First-principles data

Compound	Symmetry	Case	Functional	Result
stannite copper zinc germanium sulfide	-	tin replacing sulfur (Sn(S)), 1 out of 16	r2SCAN meta-GGA	a-axis length 5.312 Å; unit cell dimension c 10.76 Å; mean dopant–neighbour distance over the 4 closest atoms 2.581 Å; change in average atomic volume 2.467 %
Sn4Ru4Sr3	I-43m, #217	-	r2SCAN meta-GGA	a-axis length 8.118 Å
SnHfSe2Te2	P-3m1, #164	-	r2SCAN+D3(BJ)	a-axis length 3.892 Å; unit cell dimension c 12.97 Å
In7GaSe4S4	P1	Br substituting for Se (site 1 of 4), 1 in 8	r2SCAN+D3(BJ)	a-axis length 3.910 Å; unit-cell edge length b 6.797 Å; unit cell dimension c 17.10 Å; mean dopant–neighbour distance over the 3 closest atoms 2.853 Å; change in average atomic volume 0.294 %
BiY2O2	I4/mmm, #139	sulfur replacing oxygen (S(O)), 1 out of 10	r2SCAN meta-GGA	a-axis length 3.935 Å; unit cell dimension c 13.60 Å; mean dopant–neighbour distance over the 4 closest atoms 2.506 Å; change in average atomic volume 4.324 %
Au4Ag3Al	P4/mmm	-	r2SCAN meta-GGA	a-axis length 2.983 Å; unit cell dimension c 15.34 Å; theoretical density 13.85 g/cc; avg. NN distance r_NN 2.811 Å; shortest interatomic distance 2.680 Å
Al5GaAs3Sb3	Pm, #6	beryllium replacing aluminum (Be(Al)) (site 2 of 5), 1 out of 20	r2SCAN meta-GGA	a-axis length 7.271 Å; unit-cell edge length b 4.142 Å; unit cell dimension c 10.22 Å; mean dopant–neighbour distance over the 4 closest atoms 2.382 Å; change in average atomic volume -1.163 %
Sc2Fe3Ir	R-3m	-	GGA-PBEsol	a-axis length 4.844 Å; unit cell dimension c 12.57 Å